DFT results

1. β-ZrF4(100) surface, reaction ZrI4* → Zr vacancy + ZrI4(g) at a top Zr atom (originally bonded to 6 F), surface area of 1.54 nm² per cell: rev-vdW-DF2//r2SCAN+rVV10 (remark: not checked against measurements) desorption energy of the etch product 0.84 eV
2. a-HfO2 with 6.7 F/nm², reaction HfH2* + 2 F* → Hf vacancy + HfH2F2(g) at a top Hf atom (originally bonded to 5 F and 1 O), surface area of 1.19 nm² per cell: RPBE//r2SCAN+rVV10 (remark: not checked against measurements; one patch of a glass that a learned potential made; the surface is metastable, as it has a lower form) desorption energy of the etch product 2.15 eV